Calculated properties

formula; system; functional; remark; result
a-In-Ga-O (cation ratio In:Ga = 2:1); "In atom (neighbours O at 2.04, 2.11, 2.16, 2.16, 2.25 and 2.36 Å; nearest metal In at 3.29 Å; 2.29 Å from the defect) at interstitial H (charge +1; as a hydroxyl; nearest metals In at 2.3 Å, In at 2.5 Å, In at 2.8 Å, In at 2.8 Å and In at 2.8 Å)"; LAK on r2SCAN geometries; "such values missed their lab check, which had only other elements; a learned potential made the glass; the sign means little, as η is near 1"; "nuclear quadrupole interaction constant C_Q(¹¹⁵In) 292 MHz; η (EFG) 0.90"
a-In-Ga-O (cation ratio In:Ga = 3:1); "In atom (bonded to 5 O; 3.60 Å from the defect) at an O vacancy (charge +2; the missing O was bonded to 3 In and 1 Ga; nearest metals In at 2.1 Å, In at 2.2 Å, In at 2.6 Å, Ga at 2.6 Å and In at 3.6 Å)"; HSE06 on r2SCAN geometries; "such values missed their lab check, which had only other elements; a learned potential made the glass"; nuclear quadrupole interaction constant C_Q(¹¹⁵In) 243 MHz
a-In-Zn-O (cation ratio In:Zn = 2:1); In atom (bonded to 5 O at 2.04 to 2.17 Å) (the higher in coupling of 2 such), sample 6, generated by quenching, no defect introduced; r2SCAN; "such values missed their lab check, which had only other elements; a learned potential made the glass"; "nuclear quadrupole interaction constant C_Q(¹¹⁵In) 118 MHz; η (EFG) 0.40"
amorphous indium gallium zinc oxide with an atomic ratio of In:Ga:Zn = 3:1:1; "In atom (bonded to 6 O; 2.66 Å from the defect) at interstitial H (charge +1; as a hydroxyl; nearest metals In at 2.5 Å, Ga at 2.6 Å, In at 2.7 Å, In at 2.7 Å and In at 2.7 Å)"; HSE06 on r2SCAN geometries; "such values missed their lab check, which had only other elements; a learned potential made the glass"; nuclear quadrupole interaction constant C_Q(¹¹⁵In) 164 MHz
a-In-Zn-O (cation ratio In:Zn = 5:1); In atom (bonded to 6 O at 2.11 to 2.40 Å), sample 5, generated by quenching, no defect introduced; HSE06 on r2SCAN geometries; "such values missed their lab check, which had only other elements; a learned potential made the glass"; nuclear quadrupole interaction constant C_Q(¹¹⁵In) 230 MHz
amorphous indium gallium zinc oxide with an atomic ratio of In:Ga:Zn = 2:3:1; "In atom (with a share of the trapped electrons; neighbours O at 2.13, 2.15, 2.18 and 2.20 Å; nearest metal In at 2.77 Å; 2.04 Å from the defect) at an O vacancy with one H 2.6 Å away (charge -1; as H on metal; the missing O was bonded to 3 In; the metals nearest to the vacant site are In at 1.5 Å, In at 2.0 Å, In at 2.3 Å, Ga at 3.1 Å and Zn at 3.2 Å)"; HSE06 on r2SCAN geometries; "such values missed their lab check, which had only other elements; a learned potential made the glass; metals trap two of the electrons, and in HSE06 such forms are almost never as stable as charge +1"; "nuclear quadrupole interaction constant C_Q(¹¹⁵In) 185 MHz; η (EFG) 0.33"
a-In-Ga-O (cation ratio In:Ga = 1:2); "In atom (bonded to 5 O and 1 H; to 5 O without the defect; 1.95 Å from the defect) at interstitial H (charge -1; as H on metal; nearest metals Ga at 1.7 Å, In at 1.9 Å, In at 2.4 Å, Ga at 2.9 Å and Ga at 3.4 Å)"; LAK on r2SCAN geometries; "such values missed their lab check, which had only other elements; a learned potential made the glass; usually not the lowest form at this charge"; nuclear quadrupole interaction constant C_Q(¹¹⁵In) -145 MHz
amorphous In-Ga-Zn oxide (In:Ga:Zn = 4:1:1); "In atom (bonded to 6 O; 3.28 Å from the defect) at interstitial H (charge +1; as a hydroxyl; nearest metals In at 2.5 Å, In at 2.5 Å, In at 2.8 Å, In at 3.0 Å and In at 3.3 Å)"; LAK on r2SCAN geometries; "such values missed their lab check, which had only other elements; a learned potential made the glass"; nuclear quadrupole interaction constant C_Q(¹¹⁵In) -239 MHz
amorphous indium gallium zinc oxide with an atomic ratio of In:Ga:Zn = 10:1:1; "In atom (neighbours O at 2.15, 2.17, 2.22 and 2.43 Å; H at 1.73 Å; nearest metal Ga at 3.17 Å; 1.73 Å from the defect) at an O vacancy holding two H (charge 0; as two H on metals; the missing O was bonded to 3 In and 1 Ga; nearest metals Ga at 1.8 Å, In at 2.3 Å, In at 2.4 Å, In at 2.5 Å and In at 3.6 Å)"; HSE06 on r2SCAN geometries; "such values missed their lab check, which had only other elements; a learned potential made the glass; includes a lasting rearrangement of the glass"; "nuclear quadrupole interaction constant C_Q(¹¹⁵In) -410 MHz; η (EFG) 0.84"
a-In-Zn-O (cation ratio In:Zn = 1:1); "In atom (bonded to 6 O; 2.56 Å from the defect) at interstitial H (charge +1; as a hydroxyl; nearest metals In at 2.6 Å, In at 2.6 Å, In at 2.8 Å, Zn at 2.9 Å and Zn at 3.1 Å)"; HSE06 on r2SCAN geometries; "such values missed their lab check, which had only other elements; a learned potential made the glass"; nuclear quadrupole interaction constant C_Q(¹¹⁵In) -251 MHz